Calculated properties

Task: estimate the r²SCAN+rVV10 result for a neutral Te monovacancy (V_Te) in Ba2SeTe (space group P4/mmm) (32-atom simulation cell) (remark: doubtful).
Answer: net spin magnetic moment per cell 0.222 Bohr magnetons and max. atomic spin moment ms 0.006 Bohr magnetons

Task: estimate the r2SCAN result for a P substitutional on O (P_O) in Ba4O3 (space group P-43m) (substituted fraction x = 1/12).
Answer: net spin magnetic moment per cell 1 Bohr magnetons and max. atomic spin moment ms 0.022 Bohr magnetons

Task: estimate the HSE06 result for a Mn substitutional on Mg (Mn_Mg) in MgTi (space group P4/nmm) (substituted fraction x = 1/18) (remark: doubtful).
Answer: net spin magnetic moment per cell 2.434 Bohr magnetons

Task: estimate the r2SCAN result for a Re substitutional on Zn (Re_Zn) in zincblende ZnS (doped with 6.25% rhenium).
Answer: net spin magnetic moment per cell 0.997 Bohr magnetons and max. atomic spin moment ms 0.599 Bohr magnetons

Task: estimate the PBEsol result for a Ta substitutional on Mg (Ta_Mg) in pseudobrookite MgTi2O5 (substituted fraction x = 1/6) (remark: doubtful).
Answer: net spin magnetic moment per cell 1 Bohr magnetons

Task: estimate the PBEsol+SOC result for neutral He at an interstitial site (He_i) in Cs2LiMnH6 (space group P-3) (30-atom simulation cell).
Answer: net spin magnetic moment per cell 6 Bohr magnetons, max. atomic spin moment ms 2.051 Bohr magnetons and maximum on-site orbital magnetic moment (absolute value) 0.015 Bohr magnetons

Q: What does PBEsol give for Ru substituting for Al in beta-Al2TiO5 (space group Cmcm) (1 in 12)?
A: The net spin magnetic moment per cell is 1 Bohr magnetons and the max. atomic spin moment ms is 0.613 Bohr magnetons.

Task: estimate the PBEsol result for neutral Li at an interstitial site (Li_i) in Pb3Zr2TiO9 (space group P3m1) (30-atom simulation cell) (remark: doubtful).
Answer: net spin magnetic moment per cell 0.409 Bohr magnetons and max. atomic spin moment ms 0.168 Bohr magnetons

Task: estimate the vdW-DF-cx result for a Zn substitutional on Pt (Zn_Pt) in 1T-PtS2 (substituted fraction x = 1/9) (remark: doubtful).
Answer: net spin magnetic moment per cell 0.000 Bohr magnetons

Q: What does r2SCAN give for a Nb substitutional on Si (Nb_Si) in beta-Si3N4 (substituted fraction x = 1/18)?
A: The net spin magnetic moment per cell is 1 Bohr magnetons.

Q: What does r²SCAN+rVV10 give for a Mo substitutional on Ge (Mo_Ge) in inverse Heusler Fe2CoGe (substituted fraction x = 1/8) (remark: doubtful)?
A: The net spin magnetic moment per cell is 46.64 Bohr magnetons.

Task: estimate the SCAN result for a neutral Sc monovacancy (V_Sc) in thortveitite (Sc2Si2O7) (33-atom simulation cell).
Answer: net spin magnetic moment per cell 3 Bohr magnetons and max. atomic spin moment ms 0.582 Bohr magnetons